With GGA-PBEsol, we obtain for a (11-20) film of Li (about 8 Å thick, with Y for the outermost Li) a density of states within about 0.2 eV of the Fermi level of 1.456 states/eV per atom.
Calculations on Ca2N (R-3m) with DFT-LDA yield a density of states within about 0.2 eV of the Fermi level of 0.306 states/eV per atom and a mean Fermi velocity of 4.545 10⁵ m/s.